Calculations on ScSbSe2Te in #160 with PBE+D3(BJ) yield an elastic stiffness constant C33 of 68.83 GPa, an elastic stiffness constant C44 of 27.25 GPa and a Hill-averaged Poisson ratio of 0.240.
With PBEsol, we obtain for Hf2TiC3 in #164 an elastic stiffness constant C33 of 485.1 GPa and an elastic stiffness constant C44 of 202.2 GPa.
Calculations on CuZnS2 in P-4m2 with PBE yield an elastic stiffness constant C33 of 95.79 GPa and an elastic stiffness constant C44 of 33.85 GPa.
Calculations on ordered Hf0.5Ti0.5C in #123 with PBEsol yield an elastic stiffness constant C33 of 554.8 GPa, an elastic stiffness constant C44 of 166.9 GPa, a Hill-averaged Poisson ratio of 0.207, a longitudinal wave speed cL in a polycrystal of 7.372 km s⁻¹, a S-wave velocity of the polycrystalline material of 4.479 km s⁻¹ and an elastic Debye temperature θD of 658.0 K.
With PBE, we obtain for ordered Na0.5Li0.5Ta0.5Nb0.5O3 in #146 an elastic stiffness constant C33 of 205.0 GPa, an elastic stiffness constant C44 of 43.00 GPa, a max. Γ phonon freq. (computed cell) of 885.5 cm⁻¹, a formation energy referenced to the R3 phases of Li2TaNbO6 and Na2TaNbO6 of 16.42 meV/atom, a Hill-averaged Poisson ratio of 0.272 and a longitudinal wave speed cL in a polycrystal of 5.524 km s⁻¹.
With PBEsol, we obtain for Ge11Si in P3m1 an elastic stiffness constant C33 of 152.0 GPa and an elastic stiffness constant C44 of 44.66 GPa.
With PBE, we obtain for ZrRuNiSi2 in #119 an elastic stiffness constant C33 of 320.7 GPa and an elastic stiffness constant C44 of 90.43 GPa.
Calculations on Zr2AlAsTe2 in P-4m2 with PBE+D3(BJ) yield an elastic stiffness constant C33 of 113.4 GPa, an elastic stiffness constant C44 of 79.62 GPa and a Hill-averaged Poisson ratio of 0.234.